{"formula": "tetragonal Sr₂RuNbO₆", "sg": "I4/m, No. 87", "xc": "r²SCAN", "states at the Fermi level [per eV per atom]": 0.27}
{"formula": "orthorhombic WCrCoIr", "sg": "Pmmm, No. 47", "xc": "r²SCAN", "states at the Fermi level [per eV per atom]": 0.76}
{"formula": "tetragonal RhHg₂", "sg": "P4/mmm, No. 123", "xc": "r²SCAN", "states at the Fermi level [per eV per atom]": 0.31}
{"formula": "orthorhombic Sr₂Pd₅Sn₃", "sg": "Ibam, No. 72", "xc": "r²SCAN", "states at the Fermi level [per eV per atom]": 0.39}
{"formula": "ScNiC2", "sg": "P4/nmm", "xc": "r²SCAN", "states at the Fermi level [per eV per atom]": 0.42}
{"formula": "MnPt3Te8", "sg": "R-3m", "xc": "r2SCAN+rVV10", "states at the Fermi level [per eV per atom]": 0.27}
{"formula": "hexagonal TiRhGa", "sg": "P6₃/mmc, No. 194", "xc": "r²SCAN", "states at the Fermi level [per eV per atom]": 0.34}
{"formula": "monoclinic ScCo₃As₂", "sg": "C2/m, No. 12", "xc": "r²SCAN", "states at the Fermi level [per eV per atom]": 0.57}
{"formula": "monoclinic Cu₆Zn₅Ge", "sg": "P2/m, No. 10", "xc": "r²SCAN", "states at the Fermi level [per eV per atom]": 0.24}
{"formula": "orthorhombic La₂CrN₃", "sg": "Immm, No. 71", "xc": "r²SCAN", "states at the Fermi level [per eV per atom]": 0.22}
{"formula": "hexagonal Mg₇Ga", "sg": "P-6m2, No. 187", "xc": "r²SCAN", "states at the Fermi level [per eV per atom]": 0.35}
{"formula": "orthorhombic Mg₂Pt₂Sn", "sg": "Immm, No. 71", "xc": "r²SCAN", "states at the Fermi level [per eV per atom]": 0.35}
{"formula": "rhombohedral Cm₆ZrO₁₂", "sg": "R-3, No. 148", "xc": "r²SCAN", "states at the Fermi level [per eV per atom]": 0.35}
{"formula": "orthorhombic Sr₆RhPt", "sg": "Amm2, No. 38", "xc": "r2SCAN+rVV10", "states at the Fermi level [per eV per atom]": 0.60}
{"formula": "monoclinic Pd₆AuBi₂", "sg": "C2/m, No. 12", "xc": "r²SCAN", "states at the Fermi level [per eV per atom]": 0.37}
{"formula": "tetragonal LaCoNiGe₂", "sg": "I-4m2, No. 119", "xc": "r²SCAN", "states at the Fermi level [per eV per atom]": 0.44}
{"formula": "tetragonal La₂Sb", "sg": "I4/mmm, No. 139", "xc": "r2SCAN+rVV10", "states at the Fermi level [per eV per atom]": 0.91}
{"formula": "tetragonal Y₄FeB₁₄", "sg": "P4/mnc, No. 128", "xc": "r²SCAN", "states at the Fermi level [per eV per atom]": 0.19}
{"formula": "CaIrAl4", "sg": "Pmma", "xc": "r²SCAN", "states at the Fermi level [per eV per atom]": 0.24}
{"formula": "trigonal LaMg₂Sb₂", "sg": "P-3m1, No. 164", "xc": "r2SCAN+rVV10", "states at the Fermi level [per eV per atom]": 0.40}
{"formula": "orthorhombic Ba₂Ge₃Si", "sg": "Fmmm, No. 69", "xc": "r²SCAN", "states at the Fermi level [per eV per atom]": 0.37}
{"formula": "monoclinic YNp₅P₆", "sg": "C2/m, No. 12", "xc": "r²SCAN", "states at the Fermi level [per eV per atom]": 0.23}
{"formula": "Eu4N2HBr", "sg": "R-3m", "xc": "r²SCAN", "states at the Fermi level [per eV per atom]": 0.71}
{"formula": "cubic Cu₃Si (tricopper silicide)", "sg": "Fm-3m, No. 225", "xc": "r²SCAN", "states at the Fermi level [per eV per atom]": 0.21}
{"formula": "tetragonal La₂Pd₄GaSi₃", "sg": "P-4m2, No. 115", "xc": "r²SCAN", "states at the Fermi level [per eV per atom]": 0.55}
{"formula": "tetragonal Y₂PdZn₇", "sg": "P-4m2, No. 115", "xc": "r²SCAN", "states at the Fermi level [per eV per atom]": 0.51}
{"formula": "tetragonal Pr₅B₂C₅", "sg": "P4/ncc, No. 130", "xc": "r²SCAN", "states at the Fermi level [per eV per atom]": 0.32}
{"formula": "orthorhombic LaMg₄Ir", "sg": "Pmma, No. 51", "xc": "r²SCAN", "states at the Fermi level [per eV per atom]": 0.50}
{"formula": "orthorhombic LaMg₅Ni₂", "sg": "Immm, No. 71", "xc": "r²SCAN", "states at the Fermi level [per eV per atom]": 0.63}
{"formula": "orthorhombic Ru₂ZnP", "sg": "Cmcm, No. 63", "xc": "r²SCAN", "states at the Fermi level [per eV per atom]": 0.44}
{"formula": "Ti3Rh4In", "sg": "R-3m", "xc": "r²SCAN", "states at the Fermi level [per eV per atom]": 0.64}
{"formula": "tetragonal V₅Ge₂As", "sg": "I4/mcm, No. 140", "xc": "r²SCAN", "states at the Fermi level [per eV per atom]": 0.77}